We ran r²SCAN+rVV10 on the ZnSb2O6(100)/RuGe(100) interface and found that its W_sep is 2.11 J/m2, its shortest film–substrate distance is 1.81 Å and its interface dipole Δ is 1.47 eV. We ran r²SCAN+rVV10 on the Pd4Se(001)/LaBi(100) interface and found that its W_sep is 2.30 J/m2, its shortest film–substrate distance is 2.54 Å and its Φ(Pd4Se) − Φ(LaBi) is 0.93 eV.